Simulation summary

| Crystal | Space group | Case | Method | Remark | Semilocal EA [eV] | Semilocal IP [eV] |
|---|---|---|---|---|---|---|
| LaGeS3(10-2) slab | #14 | - | r²SCAN+rVV10 | about 0.9 eV more on a face of like energy | 2.95 | 5.20 |
| Ba2CdGe2O7(001) slab | #113 | - | r²SCAN+rVV10 | about 2.8 eV more on a face of like energy; a learned potential puts a cut that couldn't be used 0.10 J/m² lower | 0.28 | 3.74 |
| scheelite strontium tungstate(001) slab | - | - | r²SCAN+rVV10 | - | 2.51 | 7.56 |
| tantalum oxynitride (TaON) | #12 | (110) slab | r²SCAN | - | 4.16 | 6.79 |